Task: estimate the r2SCAN+rVV10 result for a surface F atom (bonded to 2 Hf; 0.3 Å below the adsorbate-free surface's top heavy atom; one of 2 alike) beside intact adsorbed acetylacetone (enol) on F-terminated m-HfO2(-111) (18.3 F nm⁻²) (0.76 nm⁻² coverage) (remark: the surface is metastable, as it has a lower form; a bond of the surface opens).
Answer: shortest bond length F-Hf 1.96 Å and longest bond length F-Hf 2.58 Å